amorphous SiO2 on amorphous InGaZnO4, O atom (bonded to 1 H at 1.02 Å and 2 Ga at 1.86 to 2.02 Å; bonded to the added H; 4.2 Å into the amorphous InGaZnO4 from the interface) at a Ga vacancy with added H (charge -2; 3.0 Å into the amorphous InGaZnO4 from the interface) in a stack
functional: r²SCAN ΔSCF on HSE06 geometries
remark: atoms' shifts narrowly missed their lab check; one small model of the interface; includes a wider rearrangement of the stack
O 1s binding energy shift relative to the average inside the defect-free amorphous InGaZnO<sub>4</sub>: 0.78 eV

amorphous InGaZnO_x (In/Ga/Zn molar ratio 2/1/2), O atom (neighbours Ga at 1.88 Å (which has 4 O), Zn at 1.92 Å (3 O), In at 2.06 Å (4 O); 2.83 Å from the defect) at an O vacancy (charge +2; the missing O was bonded to 2 In and 1 Zn; nearest metals In at 2.2 Å, In at 2.3 Å, Zn at 2.5 Å, Zn at 2.9 Å and Ga at 3.5 Å), spectral broadening 1 eV, measured ZnO peak used as the energy calibration standard
functional: r²SCAN with a full core hole
remark: such values missed their lab check; a learned potential made the glass
oxygen K-edge photoabsorption onset (defined by σ reaching 0.25 Mb): 532.14 eV
intensity-weighted mean energy of the O K-edge absorption (528–548 eV): 538.25 eV
oxygen K-edge absorption peak energy (1st of 2 peaks): 535.6 eV
position of the 2nd of 2 oxygen K-edge absorption peaks: 545.8 eV

the reaction cyclo[CH2CH2CH2CH2CH2CH2CH2CH]* → cyclo[CH2CH2CH2CH2CH2CH2CHCH]* + H* on Al/Cu-terminated η2-CuAl(001) (axes b < c < a)
functional: optB88-vdW//rev-vdW-DF2
remark: the same calculation in rev-vdW-DF2 missed its lab check
energy barrier for the surface reaction from the adsorbed initial state: 1.03 eV

monoclinic zirconium dioxide, substitutional Y impurity at the Zr site, total magnetic moment 2 μB for q = +1 and 1 μB for q = 0, metastable configuration at q = +1
functional: DD-r²SCAN
remark: the same atoms are lower as another defect; the host also self-traps holes; from an extrapolated curve; such barriers missed their lab check, and real ones can be far lower
classical hole trapping barrier from configuration-coordinate potential energy curves, defect charge 0 before capture: 0.05 eV
Marcus barrier height for hole trapping at the defect with charge 0: 0.06 eV